Simulation summary

Within r2SCAN+rVV10, AgSe2 (C2/m) is found to have a mean imaginary part of the interband dielectric function from 800 to 2500 nm of 15. Within r2SCAN, Pd5AgZn4 (P4/mmm) is found to have a mean imaginary part of the interband dielectric function from 800 to 2500 nm of 17. Within r2SCAN, Hf$_2$RhGa$_3$ (Cm, no. 8) is found to have a mean imaginary part of the interband dielectric function from 800 to 2500 nm of 38. La$_3$Rh$_2$PtSn$_3$ (P$\bar{6}$2m, no. 189) was studied in r2SCAN, where its mean imaginary part of the interband dielectric function from 800 to 2500 nm equals 16.